DFT results

In₂AlP₂As [Cm, #8], neutral In-on-Al antisite defect, 36-atom supercell, referenced to the pure elements
functional: HSE06 hybrid DFT
formation energy E_f: 0.7 eV

ordered Sn₀.₀₆₂₅Ge₀.₀₆₂₅Si₀.₈₇₅ [R3m, #160], neutral vacancy on the Si sublattice (site 7 of 14), 48-atom supercell, referenced to the pure elements
functional: GGA-PBEsol
remark: doubtful: it relaxed to a cell whose proportions differ from the given one's by over 8%
formation energy E_f: 3.2 eV

Ta₃W₂Fe [P4/mmm, #123], neutral Fe-on-Ta antisite defect (8-fold site), 24-atom supercell, referenced to the pure elements
functional: MACE-MPA-0 (machine-learned potential)
formation energy E_f: 1.4 eV

In₃SbSe₂ [I4/mmm, #139], neutral vacancy on the Sb sublattice, 30-atom supercell, referenced to the pure elements
functional: MS-PBEl
remark: doubtful: it includes the strain energy of another functional's geometry
formation energy E_f: 0.9 eV